Simulation summary

## Si–F bond rupture in liquid water by H2O attack on Si(SiH3)3–F (a model cluster for halogen-etched Si), neat H₂O, associative path, 6 added explicit H₂O
ωB97M-V/C-PCM//B3LYP-D4 results
remark: this method missed its lab check
ΔGRC relative to isolated reactants (T = 25 °C): 21.1 kJ/mol
Gibbs free energy of the intermediate (adduct) relative to the separated reactants at 25 °C: 28.9 kJ/mol
Gibbs free energy ΔG at 25 °C of the second transition state, in which the Si–F bond breaks and H is transferred, referenced to infinitely separated reactants: 70.6 kJ/mol
free energy of the product complex with respect to the isolated reactants at 25 °C: 31.3 kJ/mol